First-principles data

We ran r2SCAN meta-GGA on sodium bismuth sulfide (C2/c, monoclinic) and found that its high-frequency dielectric constant is 9.39, its frequency of the lowest Γ-point optical mode is 53 cm^-1, its max. Gamma-point phonon frequency (incl. LO/TO splitting) is 288 cm^-1 and its average frequency of the IR-active modes is 107 cm^-1. We ran r2SCAN meta-GGA on the bismuth indium telluride BiInTe₃ (R3m, rhombohedral) and found that its high-frequency dielectric constant is 12.75. We ran r2SCAN meta-GGA on NbS₂Cl₂ (C2/m, monoclinic) and found that its high-frequency dielectric constant is 5.14. When AgSbP2S6 (P21) is calculated with r2SCAN meta-GGA, the high-frequency dielectric constant is 6.60, the frequency of the lowest Γ-point optical mode is 36 cm^-1 and the max. Gamma-point phonon frequency (incl. LO/TO splitting) is 646 cm^-1. When Pb₃GeS₄ (P2₁3, cubic) is calculated with r2SCAN meta-GGA, the high-frequency dielectric constant is 11.02. We ran r2SCAN meta-GGA on lithium metaborate (C2, monoclinic) and found that its high-frequency dielectric constant is 2.73, its frequency of the lowest Γ-point optical mode is 149 cm^-1, its max. Gamma-point phonon frequency (incl. LO/TO splitting) is 1516 cm^-1, its total hyperbolic bandwidth is 846 cm^-1 and its frequency of the softest polar mode is 149 cm^-1. When cadmium selenocyanate (C2/m, monoclinic) is calculated with r2SCAN meta-GGA, the high-frequency dielectric constant is 3.55, the frequency of the lowest Γ-point optical mode is 54 cm^-1 and the max. Gamma-point phonon frequency (incl. LO/TO splitting) is 2209 cm^-1. We ran r2SCAN meta-GGA on thallium aluminum molybdate (P3̄m1, trigonal) and found that its high-frequency dielectric constant is 3.26, its frequency of the lowest Γ-point optical mode is -22 cm^-1, its max. Gamma-point phonon frequency (incl. LO/TO splitting) is 1013 cm^-1 and its static birefringence Δn(0) is 0.41. We ran r2SCAN meta-GGA on CsGaS2-mC16 (C2/c) and found that its high-frequency dielectric constant is 3.67. We ran r2SCAN meta-GGA on the strontium lead fluoride SrPb₂F₆ (I4/mmm, tetragonal) and found that its high-frequency dielectric constant is 2.82, its frequency of the lowest Γ-point optical mode is 54 cm^-1, its max. Gamma-point phonon frequency (incl. LO/TO splitting) is 357 cm^-1 and its average frequency of the IR-active modes is 111 cm^-1. We ran r2SCAN meta-GGA on elpasolite K2NaScF6 (Fm-3m) and found that its high-frequency dielectric constant is 2.03, its frequency of the lowest Γ-point optical mode is -66 cm^-1 and its max. Gamma-point phonon frequency (incl. LO/TO splitting) is 585 cm^-1. We ran r2SCAN meta-GGA on lithium antimonate (R3c, rhombohedral) and found that its high-frequency dielectric constant is 3.92, its frequency of the lowest Γ-point optical mode is 213 cm^-1, its max. Gamma-point phonon frequency (incl. LO/TO splitting) is 826 cm^-1, its frequency of the softest polar mode is 215 cm^-1 and its static birefringence Δn(0) is 0.83. We ran r2SCAN meta-GGA on the sodium barium strontium hydride Na₄Ba₃SrH₁₂ (Pm, monoclinic) and found that its high-frequency dielectric constant is 3.59, its frequency of the lowest Γ-point optical mode is 56 cm^-1, its max. Gamma-point phonon frequency (incl. LO/TO splitting) is 1055 cm^-1 and its average frequency of the IR-active modes is 226 cm^-1. When sodium orthotantalate (C2/m, monoclinic) is calculated with r2SCAN meta-GGA, the high-frequency dielectric constant is 2.68, the frequency of the lowest Γ-point optical mode is 59 cm^-1 and the max. Gamma-point phonon frequency (incl. LO/TO splitting) is 807 cm^-1. When the silver scandium sulfide AgScS₂ (P3̄m1, trigonal) is calculated with r2SCAN meta-GGA, the high-frequency dielectric constant is 9.12. When calcium thioaluminate (I4̄, tetragonal) is calculated with r2SCAN meta-GGA, the high-frequency dielectric constant is 4.32, the frequency of the lowest Γ-point optical mode is 100 cm^-1, the max. Gamma-point phonon frequency (incl. LO/TO splitting) is 533 cm^-1 and the average frequency of the IR-active modes is 144 cm^-1.